| Compound | Symmetry | Functional | Remark | Mixing energy relative to K2MgGeO4 and Rb2MgGeO4 in the I-4 structure [meV per atom] |
|---|---|---|---|---|
| RbKMgGeO4 | I-4, tetragonal | HSE06 | doubtful: it includes the strain energy of another functional's geometry | 9.940 |